Simulation summary

When Zn$_{2}$In$_{2}$S$_{5}$ in No. 160 is calculated with r²SCAN+rVV10, the shear modulus is 24.1 GPa, the Young's modulus is 64.2 GPa, the Poisson ratio is 0.33, the density is 4.41 g/cm³, the hydrostatic bulk modulus is 62.5 GPa and the universal anisotropy index is 0.41. We ran r²SCAN on Y2Ni2GeSi in P-6m2 and found that its shear modulus is 40.3 GPa, its Young's modulus is 107 GPa, its Poisson ratio is 0.33, its density is 5.95 g/cm³, its hydrostatic bulk modulus is 97.5 GPa and its universal anisotropy index is 1.2. When Ca$_{4}$Pt in No. 141 is calculated with r²SCAN, the shear modulus is 15.7 GPa, the Young's modulus is 39.8 GPa, the Poisson ratio is 0.27, the density is 3.41 g/cm³, the hydrostatic bulk modulus is 28.1 GPa and the universal anisotropy index is 0.19. We ran r²SCAN on LiMgVO4 in Cmcm and found that its shear modulus is 60.6 GPa, its Young's modulus is 152 GPa, its Poisson ratio is 0.26, its density is 3.24 g/cm³, its hydrostatic bulk modulus is 104 GPa and its universal anisotropy index is 0.27. We ran r²SCAN on MnCoP2 in Pmc21 and found that its shear modulus is 127 GPa, its Young's modulus is 302 GPa, its Poisson ratio is 0.19, its density is 6.25 g/cm³, its hydrostatic bulk modulus is 162 GPa and its universal anisotropy index is 0.17. We ran r²SCAN on ordered Sc$_{2}$In$_{0.5}$Al$_{0.5}$ in No. 187 and found that its shear modulus is 45.7 GPa, its Young's modulus is 113 GPa, its Poisson ratio is 0.24, its density is 4.01 g/cm³, its hydrostatic bulk modulus is 72.0 GPa and its universal anisotropy index is 0.26. When Ag$_{2}$Bi$_{2}$Al$_{2}$S$_{3}$Cl$_{8}$ in No. 190 is calculated with r²SCAN+rVV10, the shear modulus is 8.9 GPa, the Young's modulus is 23.8 GPa, the Poisson ratio is 0.34, the density is 3.91 g/cm³, the hydrostatic bulk modulus is 24.0 GPa and the universal anisotropy index is 0.90. When ScCo4Ga3 in P4/mmm is calculated with r²SCAN, the shear modulus is 90.6 GPa, the Young's modulus is 226 GPa, the Poisson ratio is 0.25, the density is 8.15 g/cm³, the hydrostatic bulk modulus is 148 GPa and the universal anisotropy index is 0.30. We ran r²SCAN+rVV10 on BaSrMgAsP in Cmc21 and found that its shear modulus is 25.0 GPa, its Young's modulus is 62.3 GPa, its Poisson ratio is 0.25, its density is 4.03 g/cm³, its hydrostatic bulk modulus is 39.7 GPa and its universal anisotropy index is 0.50. When Zn$_{3}$BeS$_{4}$ in No. 121 is calculated with r²SCAN, the shear modulus is 42.2 GPa, the Young's modulus is 108 GPa, the Poisson ratio is 0.28, the density is 3.81 g/cm³, the hydrostatic bulk modulus is 82.9 GPa and the universal anisotropy index is 0.70. We ran r²SCAN on La$_{5}$Sn$_{3}$As in No. 193 and found that its shear modulus is 28.8 GPa, its Young's modulus is 73.0 GPa, its Poisson ratio is 0.27, its density is 6.33 g/cm³, its hydrostatic bulk modulus is 50.4 GPa and its universal anisotropy index is 0.56. When C18H16CdN14O2 in P-1 is calculated with r²SCAN+rVV10, the shear modulus is 8.4 GPa, the Young's modulus is 22.7 GPa, the Poisson ratio is 0.35, the density is 1.96 g/cm³, the hydrostatic bulk modulus is 18.4 GPa and the universal anisotropy index is 9.0. When SmCuIn in No. 189 is calculated with r²SCAN, the shear modulus is 28.4 GPa, the Young's modulus is 76.1 GPa, the Poisson ratio is 0.34, the density is 8.37 g/cm³, the hydrostatic bulk modulus is 78.7 GPa and the universal anisotropy index is 7.6. We ran r²SCAN on SrPd$_{2}$InSi in No. 129 and found that its shear modulus is 28.7 GPa, its Young's modulus is 77.8 GPa, its Poisson ratio is 0.36, its density is 7.14 g/cm³, its hydrostatic bulk modulus is 90.2 GPa and its universal anisotropy index is 0.55. We ran r²SCAN+rVV10 on BiCO$_{3}$ in No. 166 and found that its shear modulus is 25.8 GPa, its Young's modulus is 67.9 GPa, its Poisson ratio is 0.32, its density is 6.72 g/cm³, its hydrostatic bulk modulus is 44.5 GPa and its universal anisotropy index is 6.9. When PtCr$_{2}$O$_{8}$ in No. 12 is calculated with r²SCAN+rVV10, the shear modulus is 24.9 GPa, the Young's modulus is 61.2 GPa, the Poisson ratio is 0.23, the density is 5.14 g/cm³, the hydrostatic bulk modulus is 28.3 GPa and the universal anisotropy index is 4.9.